Calculated properties

Ti-Pt compound TiPt8, (100) thin film, about 8 Å thick, with rhodium in place of the outermost platinum
functional: HSE06
average DOS within approximately ±0.2 eV of the Fermi level: 0.781 states/eV per atom

W-Cr compound WCr (space group #74), (001) surface, thickness t = 12.8 Å
functional: r²SCAN
surface energy: 3.39 J m-2

Ba4SrSn3O12 (space group Im-3m), neutral Sn interstitial, 40-atom cell
functional: PBEsol
average DOS within approximately ±0.4 eV of the Fermi level: 0.000 states/eV per atom

copper cadmium aluminum telluride CuCdAlTe3 (space group #8), (010) surface, thickness t = 6.5 Å
functional: HISS
ionization potential: 5.81 eV

Hf-Fe-Cu compound Hf2FeCu (space group #123)
functional: r²SCAN
longitudinal sound velocity v_l (polycrystalline): 4.088 km s⁻¹
polycrystalline shear wave velocity: 1.996 km s⁻¹
elastic Debye temperature θ_D: 263.2 K

Sc-Au-Zn-Ga compound Sc4AuZnGa2 (space group #166), neutral Sc on the Au site, 32-atom cell, chemical potentials of the pure elements
functional: PBEsol
defect formation energy: 2.01 eV

strontium platinum oxide SrPtO3 (space group #148), (11-20) surface, thickness t = 11.1 Å
functional: PBEsol
electron affinity χ: 4.03 eV

calcium silver fluoride Ca3Ag2F8 (space group #10), (100) surface, thickness t = 20.0 Å
functional: PBEsol
surface energy: 0.32 J m-2

Ti-Rh-Co-Ir compound Ti3RhCo5Ir3 (space group #10)
functional: HSE12s
mean atomic volume: 12.4 A^3/atom

W3NbSSe7 (space group #6), neutral W vacancy (site 1 of 3), 24-atom cell, chemical potentials of the pure elements
functional: rMS-RPBEl
remark: doubtful: it includes the strain energy of another functional's geometry
defect formation energy: 3.55 eV

gallium aluminum nitride Ga5AlN6 (space group #25)
functional: r²SCAN
calculated widest band gap in the vicinity of the Fermi level: 2.486 eV
calculated energy gap between occupied and unoccupied states: 2.486 eV

MnSr2TeO6(100) (space group #87), thickness t = 11.2 Å
functional: r²SCAN+rVV10
remark: not the ground state
surface energy: 0.93 J m-2